Calculated properties

harmonic transition-state theory on rev-vdW-DF2 predicts that the reaction Ru(acac)3* → Ru(CH3C(O)CHC(CH2)O)(acac)2* + H* on Ru(0001) precovered with 12.6 Si per nm² (1.59 nm² cell, acac: acetylacetonate) (remark: this method missed its lab check on clean surfaces' barriers; the surface itself rearranges; an adsorbed state may be short-lived; the layer has a lower arrangement that the search missed; the barrier may be far too high, as the path may not begin at the reactant's lowest pose; the layer rearranges into a lower form than its reference; the search may have missed a lower arrangement of the layer; only an estimate, as no saddle converged; may be too fast, as any rise to the separated fragments isn't counted) has a log10 k_fwd (s⁻¹) at 200 °C of 9.9, a log10 k_fwd (s⁻¹) at 300 °C of 10.1 and a log10 k_fwd (s⁻¹) at 400 °C of 10.3.